Calculated properties

We ran LDA on r2SCAN+rVV10 geometries on a shorted FeCAP made of (001)-oriented Pca21 ZrO₂ and Mo(110) electrodes (8 cation planes thick, bcc Mo strained to fit the film, abrupt single-domain model, polarization counted from cubic fluorite, with 1/2 O removed and 1/2 N added for each outermost cation at its top interface, polarized away from the top interface) (remark: the same calculation in HSE06 missed its lab check) and found that its n-type Schottky barrier with polarisation pointing away from the interface is 1.02 eV, its electron barrier height for polarization directed toward the interface is 1.10 eV, its φBp at the interface where P points from the electrode into the film is 2.78 eV and its φBp at the interface where P points from the film into the electrode is 2.70 eV.
When a single In adatom on Si(111), with one Cl on each top Si atom is calculated with GGA-PBEsol (remark: the same calculation in r2SCAN+rVV10 missed its lab check on barriers), the adatom migration barrier for hopping in the most favorable direction is 0.134 eV.